First-principles data

gas-phase ion-pair formation e⁻ + TiCp(OH) → TiCp⁺ + OH⁻ + e⁻ by ωB97M-V//ωB97X-D3(BJ) (remark: not checked against measurements) → 0 K thermochemical threshold energy 9.22 eV
reaction BH2(OH)(g) + e⁻ → BH(OH)⁻(g) + H(g) by ωB97M-V//ωB97X-D3(BJ) (remark: not checked against measurements) → 0 K thermochemical threshold energy 4.33 eV
AlHF⁺ + F + 2e⁻ channel in electron ionization of gaseous AlHF2 by ωB97M-V//ωB97X-D3(BJ) (remark: not checked against measurements) → 0 K thermochemical threshold energy 14.41 eV
the gas-phase dissociative ionization e⁻ + C2H5Br → CH2Br + CH3⁺ + 2 e⁻, parent molecule: bromoethane by B2GP-PLYP-D3(BJ)//ωB97X-D3(BJ) (remark: this method's mean absolute error is over its lab check's limit) → 0 K thermochemical threshold energy 13.51 eV
gas-phase dissociative ionization e⁻ + WOCl4(SMe2) → WCl4(SMe2)⁺ + O + 2 e⁻ by ωB97M-V//ωB97X-D3(BJ) (remark: not checked against measurements) → 0 K thermochemical threshold energy 13.09 eV
reaction InClI(g) + e⁻ → InI⁻(g) + Cl(g) by PBE0-D3(BJ)//ωB97X-D3(BJ) (remark: not checked against measurements) → 0 K thermochemical threshold energy 1.36 eV
the gas-phase ion-pair formation e⁻ + Hmmp → mmp⁺ (rearranged) + H⁻ + e⁻, parent molecule: 1-methoxy-2-methyl-2-propanol, mmp: 1-methoxy-2-methyl-2-propoxyl radical by ωB97M-V//ωB97X-D3(BJ) (remark: not checked against measurements) → 0 K thermochemical threshold energy 9.19 eV
gas-phase dissociative ionization e⁻ + HfCpH2 → HfCpH + H⁺ + 2 e⁻ by B2GP-PLYP-D3(BJ)//ωB97X-D3(BJ) (remark: not checked against measurements; a ground state's spin is unsure; a structure keeps a stray imaginary mode) → 0 K thermochemical threshold energy 16.67 eV
the gas-phase dissociative electron attachment e⁻ + SnMeF → SnF + CH3⁻ by ωB97M-V//ωB97X-D3(BJ) (remark: not checked against measurements) → 0 K thermochemical threshold energy 2.37 eV
reaction MoF6(g) + e⁻ → MoF5⁻(g) + F(g) by CCSD(T)//ωB97X-D3(BJ) (remark: not checked against measurements; a large triples correction) → 0 K thermochemical threshold energy 0.34 eV
HfClBr⁺ + Cl + 2e⁻ channel in electron ionization of gaseous HfCl2Br by CCSD(T)//ωB97X-D3(BJ) (remark: not checked against measurements) → 0 K thermochemical threshold energy 12.66 eV
reaction SbClBr2(g) + e⁻ → SbClBr⁻(g) + Br(g) by CCSD(T)//ωB97X-D3(BJ) (remark: not checked against measurements; a ground state's spin is unsure) → 0 K thermochemical threshold energy 0.83 eV